crystal; symmetry; system; method; remark; result
h-BN; P63/mmc; In on B's site, in the growth that favours it most, with chemical potentials relative to the elements of 0 eV for In and -1.77 eV for B; r2SCAN+rVV10 with HSE06 band edges; "not converged with the cell's size; not checked against measurements"; "ΔEf(q = +1) with the Fermi energy at the VBM 4.54 eV; ΔEf(q = 0) with the Fermi energy at the VBM 5.40 eV; ΔEf(q = -1) with the Fermi energy at the VBM 9.36 eV; ΔEf(q = -2) with the Fermi energy at the VBM 13.35 eV; formation energy with the Fermi level at midgap 5.40 eV"
corundum-type gallium oxide; -; fluorine incorporated on the oxygen sublattice, dopant-favourable growth limit, (Δμ_F, Δμ_O) = (-3.82, -3.34) eV with respect to the elements; r2SCAN with HSE06 band edges + a hydrogenic model with r2SCAN's band mass; not checked against measurements; ΔEf(q = 0) with the Fermi energy at the VBM 1.44 eV
tetragonal zirconia; -; vanadium incorporated on the zirconium sublattice, dopant-favourable growth limit, (Δμ_V, Δμ_Zr) = (-3.68, -6.91) eV with respect to the elements; r2SCAN with HSE06 band edges; not checked against measurements; "ΔEf(q = +1) with the Fermi energy at the VBM -2.33 eV; ΔEf(q = 0) with the Fermi energy at the VBM 0.68 eV; ΔEf(q = -1) with the Fermi energy at the VBM 3.80 eV; ΔEf(q = -2) with the Fermi energy at the VBM 8.71 eV; formation energy with the Fermi level at midgap 0.53 eV"
B-tantalum pentoxide; -; copper incorporated on the tantalum sublattice, dopant-favourable growth limit, (Δμ_Cu, Δμ_Ta) = (-0.47, -8.07) eV with respect to the elements; r2SCAN with HSE06 band edges; not checked against measurements; "ΔEf(q = +4) with the Fermi energy at the VBM 1.26 eV; ΔEf(q = +3) with the Fermi energy at the VBM 1.67 eV; ΔEf(q = +2) with the Fermi energy at the VBM 2.40 eV; ΔEf(q = +1) with the Fermi energy at the VBM 3.07 eV; ΔEf(q = 0) with the Fermi energy at the VBM 4.76 eV; ΔEf(q = -1) with the Fermi energy at the VBM 5.93 eV"
rutile TiO2; P42/mnm; Pt on Ti's site, in the growth that favours it most, with chemical potentials relative to the elements of 0 eV for Pt and -7.76 eV for Ti; r2SCAN with HSE06 band edges; not checked against measurements; "ΔEf(q = +2) with the Fermi energy at the VBM -1.02 eV; ΔEf(q = +1) with the Fermi energy at the VBM -0.39 eV; ΔEf(q = 0) with the Fermi energy at the VBM 0.40 eV; ΔEf(q = -1) with the Fermi energy at the VBM 3.11 eV; ΔEf(q = -2) with the Fermi energy at the VBM 5.98 eV; formation energy with the Fermi level at midgap 0.40 eV"
aluminum antimonide (AlSb); -; carbon interstitial, under the most favourable growth conditions for the dopant, Δμ_C = 0 eV relative to the elemental phase; r2SCAN+rVV10 with HSE06 band edges; "a lower state may be missing; not checked against measurements"; "ΔEf(q = +2) with the Fermi energy at the VBM 4.07 eV; ΔEf(q = +1) with the Fermi energy at the VBM 3.78 eV; ΔEf(q = 0) with the Fermi energy at the VBM 4.08 eV; ΔEf(q = -1) with the Fermi energy at the VBM 5.15 eV; ΔEf(q = -2) with the Fermi energy at the VBM 6.37 eV; formation energy with the Fermi level at midgap 4.08 eV"
wurtzite beryllium oxide; -; arsenic incorporated on the beryllium sublattice, dopant-favourable growth limit, (Δμ_As, Δμ_Be) = (0, -3.85) eV with respect to the elements; r2SCAN with HSE06 band edges; "not converged with the cell's size; an unsure finite-size correction; not checked against measurements"; ΔEf(q = -4) with the Fermi energy at the VBM 36.60 eV
γ-indium monoselenide; R3m; chlorine incorporated on the selenium sublattice, Wyckoff 3a site with 3 In neighbours, mean distance 2.65 Å, under the most favourable growth conditions, Δμ_Cl = -2.02 eV and Δμ_Se = -1.31 eV relative to the elemental phases; r2SCAN+rVV10 with HSE06 band edges; not checked against measurements; "ΔEf(q = +1) with the Fermi energy at the VBM 0.00 eV; ΔEf(q = -1) with the Fermi energy at the VBM 2.30 eV; formation energy with the Fermi level at midgap 0.58 eV"
ordered Ge0.25Si0.75; P-4m2; boron incorporated on the germanium sublattice, chemically ordered alloy, growth conditions giving the lowest formation energy, Δμ(B) = -0.06 eV, Δμ(Ge) = 0 eV with respect to elemental B and Ge; r2SCAN with HSE06 band edges; not checked against measurements; "ΔEf(q = -1) with the Fermi energy at the VBM 1.14 eV; formation energy with the Fermi level at midgap 0.68 eV"
gallium arsenide (GaAs); -; rhodium incorporated on the gallium sublattice, dopant-favourable growth limit, (Δμ_Rh, Δμ_Ga) = (-0.93, -0.52) eV with respect to the elements; r2SCAN with HSE06 band edges; "the defect may not keep this charge in a larger cell; not checked against measurements"; ΔEf(q = -3) with the Fermi energy at the VBM 6.56 eV
hexagonal lanthanum oxide; -; vanadium incorporated on the lanthanum sublattice, dopant-favourable growth limit, (Δμ_V, Δμ_La) = (-0.01, -1.91) eV with respect to the elements; r2SCAN with HSE06 band edges; not checked against measurements; "ΔEf(q = +2) with the Fermi energy at the VBM -4.44 eV; ΔEf(q = +1) with the Fermi energy at the VBM -1.70 eV; ΔEf(q = 0) with the Fermi energy at the VBM 1.47 eV; ΔEf(q = -1) with the Fermi energy at the VBM 5.76 eV; ΔEf(q = -2) with the Fermi energy at the VBM 10.39 eV; ΔEf(q = -3) with the Fermi energy at the VBM 15.64 eV"
ordered Hf0.5Zr0.5O2; P2_1; boron interstitial, ordered alloy, under the most favorable growth conditions for the defect, Δμ_B = -0.18 eV relative to the elemental phase; r2SCAN with HSE06 band edges; "a lower state may be missing; not checked against measurements"; "ΔEf(q = +3) with the Fermi energy at the VBM -7.92 eV; ΔEf(q = +2) with the Fermi energy at the VBM -3.63 eV; ΔEf(q = +1) with the Fermi energy at the VBM 0.20 eV; ΔEf(q = 0) with the Fermi energy at the VBM 4.47 eV; ΔEf(q = -1) with the Fermi energy at the VBM 8.39 eV; formation energy with the Fermi level at midgap 0.64 eV"
zinc-blende GeSi; F-43m; interstitial W, in the growth that favours it most, with chemical potentials relative to the elements of -0.93 eV for W; r2SCAN with HSE06 band edges; "a lower state may be missing; not checked against measurements"; "ΔEf(q = +1) with the Fermi energy at the VBM 4.48 eV; ΔEf(q = 0) with the Fermi energy at the VBM 4.81 eV; formation energy with the Fermi level at midgap 4.81 eV"
ordered inverse spinel zinc orthostannate; P4_122; bromine incorporated on the oxygen sublattice, 8d Wyckoff position, first shell of 3 Zn and 1 Sn at a mean distance of 2.04 Å, in the growth environment that most favours this defect, bromine and oxygen chemical potentials of -1.33 and -2.81 eV referenced to the elements; r2SCAN with HSE06 band edges; "not converged with the cell's size; not checked against measurements"; "ΔEf(q = +1) with the Fermi energy at the VBM -0.92 eV; formation energy with the Fermi level at midgap 0.72 eV"
α-As2Te3; C2/m; interstitial Mg, in the growth that favours it most, with chemical potentials relative to the elements of -2.12 eV for Mg; r2SCAN+rVV10 with HSE06 band edges; "a lower state may be missing; the guest may have taken a host atom's site; not checked against measurements"; ΔEf(q = 0) with the Fermi energy at the VBM 1.85 eV
aluminum nitride (AlN); -; nickel interstitial, under the most favourable growth conditions for the dopant, Δμ_Ni = 0 eV relative to the elemental phase; r2SCAN with HSE06 band edges; "a lower state may be missing; not checked against measurements"; "ΔEf(q = +1) with the Fermi energy at the VBM 2.67 eV; ΔEf(q = 0) with the Fermi energy at the VBM 5.38 eV; ΔEf(q = -1) with the Fermi energy at the VBM 10.93 eV; formation energy with the Fermi level at midgap 5.38 eV"